At the r²SCAN+rVV10 level, Cs2Co2PdSe4 (Fmmm) shows a V_zz(Cs) of -6.25 ×10²¹ V/m², a (V_xx − V_yy)/V_zz at the Cs site of 0.36, a magnitude of the Cs quadrupole coupling constant of 0.519 MHz, a highest nuclear quadrupole resonance frequency of cesium of 0.110 MHz, a V_zz(Co) of 10.9 ×10²¹ V/m² and a (V_xx − V_yy)/V_zz at the Co site of 0.57. At the r2SCAN level, triclinic As1 Ba1 Cr2 O10 (P-1, no. 2) shows a V_zz(Ba) of 5.39 ×10²¹ V/m², a (V_xx − V_yy)/V_zz at the Ba site of 0.59, a magnitude of the Ba quadrupole coupling constant of 30.8 MHz, a highest nuclear quadrupole resonance frequency of barium of 16.2 MHz, a V_zz(As) of -13.2 ×10²¹ V/m² and a (V_xx − V_yy)/V_zz at the As site of 0.57.